DFT results

Formula  Symmetry  Method  Mass density [g/cc]  Average nearest-neighbor distance ⟨dNN⟩ [Å]  Cell length a [Å]  Cl-site bond distance averaged over the first neighbor shell [Å]
K2CaH2Cl2  P4/mmm, tetragonal  PBE+D3(BJ)  1.753  2.619  4.407  2.726